| Formula | Symmetry | Case | Theory | Remark | Result |
|---|---|---|---|---|---|
| Mo (molybdenum) | Im-3m | unsupported (110) film with a thickness of 1.78 nm, made, thickness: 8 atomic layers, adsorbate: H (ordered, top side only), coverage: 7.1 atoms/nm² | r2SCAN meta-GGA | - | adsorbate height h_H measured from the film's topmost atom 1.05 Å; shortest H(ads)–Mo interatomic distance 1.94 Å |
| Ir (iridium) | Fm-3m | unsupported (110) film with a thickness of 0.68 nm, made, thickness: 5 atomic layers, adsorbate: H (ordered, top side only), coverage: 9.5 atoms/nm² | r2SCAN meta-GGA | magnetic here, unlike the bulk, perhaps spuriously | adsorbate height h_H measured from the film's topmost atom 1.16 Å; shortest H(ads)–Ir interatomic distance 1.79 Å |